formula  symmetry  system  method  remark  result
zinc-blende SiGe  F-43m  P on Si's site next to a vacancy of Si, an ordered alloy, charge 0, spin 1/2, about C1 symmetry  DD-PBE0 on HSE06 geometries  the ground state is unsure  spin population summed over all Ge atoms 0.64 electrons; spin population summed over all P atoms 0.00 electrons; spin population summed over all Si atoms 0.36 electrons
tetragonal germanium oxide  -  N_O, charge state 0, total spin 1/2, approximate point group C2v  hybrid DFT (HSE06)  -  spin population summed over all Ge atoms -0.02 electrons; spin population summed over all N atoms 0.90 electrons; spin population summed over all O atoms 0.12 electrons